Task: estimate the r2SCAN result for BaRhIrSi2 [No. 119].
Answer: enthalpy of formation -0.93 eV/atom

Q: What does MACE-MPA-0 (machine-learned potential) give for EuMgSb [No. 139]?
A: The enthalpy of formation is -0.74 eV/atom.

Q: What does SOGGA give for CaZnAsI [No. 166] (remark: doubtful: it includes the strain energy of another functional's geometry)?
A: The enthalpy of formation is -1.04 eV/atom.

Task: estimate the r2SCAN result for Ga4Al3N3As4 [No. 44].
Answer: enthalpy of formation -0.43 eV/atom

Q: What does r2SCAN+SOC give for Hf3Al [No. 223]?
A: The enthalpy of formation is -0.16 eV/atom.

Task: estimate the r2SCAN result for CaIn2Bi2 [No. 194].
Answer: enthalpy of formation -0.43 eV/atom

Q: What does HSE06 give for Ru3PtNi2 [No. 51] (remark: doubtful: it includes the strain energy of another functional's geometry)?
A: The enthalpy of formation is 0.26 eV/atom.

Q: What does SevenNet-0 (machine-learned potential) give for ScBN2 [C2/m] (remark: doubtful: it includes the strain energy of another functional's geometry)?
A: The enthalpy of formation is -1.18 eV/atom.

Q: What does BLYP give for Pb3HgTe4 [P4/mmm]?
A: The enthalpy of formation is -0.35 eV/atom.

Task: estimate the TM result for Sc2PBi [No. 194].
Answer: enthalpy of formation -1.13 eV/atom

Q: What does r2SCAN give for Mg2ScMoO6 [No. 12]?
A: The enthalpy of formation is -2.81 eV/atom.

Q: What does LDA give for ordered Hf0.5Ti0.5MoO4 [No. 10] (remark: doubtful: it includes the strain energy of another functional's geometry)?
A: The enthalpy of formation is -2.87 eV/atom.

Q: What does LDA give for CsRbK4Br6 [C2/m]?
A: The enthalpy of formation is -2.24 eV/atom.

Q: What does AM05 give for RhIn2 [No. 225]?
A: The enthalpy of formation is -0.28 eV/atom.

Q: What does LDA give for CrCu4 [No. 87] (remark: doubtful: it includes the strain energy of another functional's geometry)?
A: The enthalpy of formation is 0.27 eV/atom.

Q: What does LDA give for C16H22O8 [No. 2] (remark: doubtful: it includes the strain energy of another functional's geometry)?
A: The enthalpy of formation is -0.47 eV/atom.

Task: estimate the MACE-MPA-0 (machine-learned potential) result for WAu2 [P6/mmm].
Answer: enthalpy of formation 0.51 eV/atom

Q: What does PBEsol give for CsYbBr3 [No. 221] (remark: doubtful: two programs disagree under PBEsol)?
A: The enthalpy of formation is -2.18 eV/atom.

Q: What does TPSS give for CO2 [No. 9]?
A: The enthalpy of formation is -0.76 eV/atom.

Task: estimate the r2SCAN result for NbWCo10 [No. 149].
Answer: enthalpy of formation 0.13 eV/atom

Q: What does SevenNet-0 (machine-learned potential) give for Ga5Al2As3Sb4 [No. 160]?
A: The enthalpy of formation is -0.24 eV/atom.

Task: estimate the rMS-RPBEl result for CoRhNi4Zn2C2 [No. 139].
Answer: enthalpy of formation -0.01 eV/atom

Task: estimate the HSE06 result for In2CS [I-42d].
Answer: enthalpy of formation 0.09 eV/atom

Task: estimate the RPA@r2SCAN result for β-B2O3 [Cmc21].
Answer: enthalpy of formation -2.58 eV/atom
As measured, B2O3 (hexagonal, P3121) has a formation enthalpy of -1273.5 kJ/mol (298 K).

Q: What does AM05 give for Ge3Sn4 [No. 164] (remark: doubtful: it includes the strain energy of another functional's geometry)?
A: The enthalpy of formation is 0.14 eV/atom.

Task: estimate the PBEsol result for RbLiHgSe2 [No. 119].
Answer: enthalpy of formation -0.89 eV/atom

Q: What does r2SCAN give for Bi3Se2S2 [No. 12]?
A: The enthalpy of formation is -0.28 eV/atom.

Q: What does r2SCAN+SOC give for Zr2Ta3NbN2 [P4mm]?
A: The enthalpy of formation is -0.95 eV/atom.

Q: What does vdW-DF2 give for Sc3ZnC [No. 63] (remark: doubtful: it includes the strain energy of another functional's geometry)?
A: The enthalpy of formation is -0.47 eV/atom.

Q: What does r2SCAN+rVV10 give for MoIrNi [No. 11]?
A: The enthalpy of formation is -0.21 eV/atom.

Task: estimate the optB88-vdW result for Ti4InPbN2 [No. 187] (remark: doubtful: it includes the strain energy of another functional's geometry).
Answer: enthalpy of formation -1.10 eV/atom

Task: estimate the optB88-vdW result for Mo8Ru [No. 139] (remark: doubtful: it includes the strain energy of another functional's geometry).
Answer: enthalpy of formation 0.07 eV/atom